First-principles data

- magnesia, Re atom occupying a Mg lattice site, charge +2, spin 3/2, about Oh symmetry, nucleus: Re with 6 O at 2.04 Å, part of the defect and with the most spin: PBEsol on HSE06 geometries (remark: transition-metal guests' couplings missed their lab check; the orbital term is left out, and may be large) anisotropic ¹⁸⁷Re hyperfine constant b (A∥ = a + 2b) 0.00 MHz